Calculated properties

Calculations on vacancy-compensated Sr-doped Pca2₁ HfO₂, Sr on 3.12% of cation sites and vacancies on 1.56% of O sites (lattice-matched to the polar phase's (001) plane under -2% biaxial strain, own minimum-energy orientation, cation disorder from a single Hf₃₁SrO₆₃ SQS) with HSE06 on r2SCAN+rVV10 geometries (remark: not checked against measurements) yield a highest occupied state relative to that of the polar Pca2_1 film (anion alignment) of -0.04 eV and a CBM relative to the polar Pca21 film's CBM, anion-aligned of -0.07 eV. With HSE06 on r2SCAN+rVV10 geometries, we obtain for P42/nmc tetragonal ZrO₂, Ba on 3.12% of cation sites, compensating O vacancies on 1.56% of O sites (lattice-matched to the polar phase's (111) plane under +2% biaxial strain, own minimum-energy orientation, cation disorder from a single Zr₃₁BaO₆₃ SQS) (remark: not checked against measurements; the tetragonal cell is distorted, and is tetragonal only on average) a highest occupied state relative to that of the polar Pca2_1 film (anion alignment) of 0.18 eV and a CBM relative to the polar Pca21 film's CBM, anion-aligned of 0.04 eV.